DFT results

r²SCAN run on monoclinic Gd5O10Se2Cl3 (C2/m, #12) finished: effective mass of holes in the b direction = 0.75 m_e
r2SCAN+U run on CaVF4 (I41md) finished: in-plane (ab) hole effective mass = 28 m_e, mh* (∥ c) = 47 m_e
r2SCAN+rVV10 run on Pb4TeSe3 (Cmmm) finished: mh* (∥ c) = 0.13 m_e, hole effective mass along a = 0.14 m_e, effective mass of holes in the b direction = 0.20 m_e
r2SCAN+U+rVV10 run on MnO2 (P63mc) finished: in-plane (ab) hole effective mass = 3.4 m_e, mh* (∥ c) = 18 m_e